rhombohedral Sc2CSb (space group R-3m, #166) by r2SCAN → ε_2^inter(0.5 eV) 26, ε_2^inter(0.75 eV) 27, ε_2^inter(1 eV) 34, ε_2^inter(1.25 eV) 23, ε_2^inter(1.5 eV) 15, ε_2^inter(2 eV) 12
orthorhombic NpBaSe3 (space group Pnma, #62) by r2SCAN+rVV10 → net magnetization 0.00 μ_B/atom
tetragonal Pt2HoSi2 (space group P4/nmm, #129) by r2SCAN → g(E_F) 0.44 per eV per atom
cubic BiNa3 (space group Fm-3m, #225) by r2SCAN+rVV10 → electron effective mass m* 0.04 m_0
orthorhombic Ag2LiBrCl2 (space group Cmc21, #36) by r2SCAN+rVV10 → first-neighbor distance r(Li–Cl) 2.29 Å, first-neighbor distance r(Li–Br) 2.48 Å, first-neighbor distance r(Ag–Cl) 2.52 Å
PtVS2 (space group P63/mmc) by HSE06 → calculated VBM–CBM gap 0.00 eV
triclinic SnFrS3 (space group P-1, #2), Mössbauer hyperfine parameters of 119Sn by r2SCAN+rVV10 → Sn Mössbauer shift δ (w.r.t. CaSnO3 or SnO2) 1.22 mm/s, Sn Mössbauer ΔE_Q 0.54 mm/s, principal component of the electric field gradient at the tin site -6.44 ×10²¹ V/m², EFG asymmetry (Sn) 0.16
monoclinic C2H8ClNS (space group P21/c, #14) by r2SCAN+rVV10 → energy above hull (E_hull) 77 meV atom⁻¹, atomization energy per atom 3.68 eV atom⁻¹, crystallographic density D_x 1.40 g/cc